Computed values

formula, space group, case, method, remark, result
Y₅Zr₃N₈, R3̄m, "neutral Vac_{N} (next to 3 Y and 3 Zr), 32-atom simulation cell", r²SCAN, -, mean outward shift of the defect site's first shell of neighbours 0.063 Å; largest shift of a host atom 0.082 Å
ZrW4Mo5, P4/mmm, "(101) surface, 12.4 Å film", r2SCAN+SOC, -, surface energy 3.4 J/m²
LaRhIn, P31m, "neutral La_{In}, 27-atom supercell, referenced to the pure elements", LDA, doubtful: it includes the strain energy of another functional's geometry, formation energy 0.1 eV
In2Si2O7, C2/m, -, HISS, -, calculated widest gap near the Fermi level 5.735 eV; calculated gap between filled and empty levels 5.735 eV